Calculated properties

formula; space group; system; functional; result
TiSi2-type Al2Ru; -; -1% uniaxial strain along [100]; DFT (r2SCAN); "distance from ruthenium to the furthest atom in its first coordination sphere 2.697 Å; avg. transverse strain εT 0.204 %"
orthorhombic Al2CuRu; No. 65; -0.5% biaxial strain in the (100) plane; DFT (PBEsol); "distance from ruthenium to the furthest atom in its first coordination sphere 3.035 Å; strain perpendicular to the (100) plane 0.652 %"